- KSbClF3 (space group Pbca): r2SCAN electron band mass 4.00 m0
- GeH3Cl (space group Cmc2_1): r2SCAN+rVV10 electron band mass 0.57 m0
- CsAsO3 (space group P2_1/c): r2SCAN electron band mass 0.59 m0
- CuMgO2 (space group Cmme): r2SCAN electron band mass 1.10 m0
- Na5MoO4N (space group Cmcm): r2SCAN electron band mass 3.40 m0
- In2PaNbO8 (space group Cmmm): r2SCAN electron band mass 2.00 m0
- SrTcH9 (space group P6_3/mmc): r2SCAN electron band mass 1.30 m0
- Sr4Ti3MoO12 (space group C2/m): r2SCAN+U electron band mass 0.75 m0